Calculated properties

RPBE+D4 run on diffusion of the Sc self-interstitial along the coincidence interface of Al3Sc(111) with two sheets of graphene, matched at 3:16 surface cells, rotated by 30°, graphene strained by 1.8% and 1.8% (remark: the same calculation in r2SCAN missed its lab check; an idealized interface) finished: migration barrier (along [10-1]) = 0.69 eV, migration barrier (along [-12-1]) = 0.69 eV
r2SCAN run on W2C (tungsten hemicarbide) in No. 162, Cu_i diffusion (remark: not checked against measurements) finished: migration barrier (within the (001) plane) = 1.87 eV, upper bound on the migration barrier (in all three dimensions) = 2.95 eV, solution energy at the highest saddle (against bulk Cu) = 5.24 eV
PBEsol run on Ir (iridium), migration of the Mg_Ir–V_Ir pair, path: the lowest for long-range travel finished: migration barrier = 2.80 eV
RPBE run on diffusion of the Al self-interstitial along the metastable form of the coincidence interface of Al3Sc(111) with N-terminated wurtzite AlN(000-1), matched at 4:13 surface cells, rotated by 13.9°, AlN strained by 3.2% and 3.2% (remark: the same calculation in r2SCAN missed its lab check; an idealized interface; may depend on the cell's width; the clean interface may be only metastable) finished: migration barrier (along [10-1]) = 1.43 eV, migration barrier (along [-12-1]) = 1.43 eV, migration barrier in the easiest direction minus the bulk's = 1.38 eV, migration barrier in the easiest direction minus the bulk's, plus the segregation energy = -1.34 eV
r2SCAN run on MoN (molybdenum mononitride) in No. 62, Cu diffusing by the vacancy mechanism, on Mo's site, paired with a vacancy of Mo, axes b < c < a (remark: not checked against measurements; the perfect host can distort, which makes this less sure; a structure wasn't relaxed in its final electronic state; activation energies built on it missed their lab check) finished: migration barrier (along [010]) = 2.55 eV, upper bound on the migration barrier (within the (100) plane) = 2.88 eV, upper bound on the migration barrier (in all three dimensions) = 3.12 eV, top of the highest hop in which the guest moves (above the lowest guest-vacancy pair) = 2.55 eV
RPBE run on IrSi in Pnma, Ir vacancy (remark: the same calculation in r2SCAN missed its lab check on diffusion in compounds; the perfect crystal would probably distort at 0 K; a lower path may exist; the crystal distorts easily, so it may depend on the cell) finished: migration barrier (along a) = 2.58 eV, migration barrier (along b) = 2.63 eV, migration barrier (along c) = 2.74 eV
PBEsol run on wurtzite GaN in P63mc, B migration by the interstitial mechanism, path: the lowest for long-range travel within one plane, charge +1 (remark: not checked against measurements) finished: migration barrier = 1.07 eV
r2SCAN run on NiSi (nickel monosilicide) in No. 62, V_Ni–V_Si complex (remark: this method missed its lab check on diffusion in compounds; a lower path may exist) finished: migration barrier (along c) = 1.13 eV, activation energy of diffusion, formation plus migration (along c, stoichiometric crystal at 300 °C) = 3.51 eV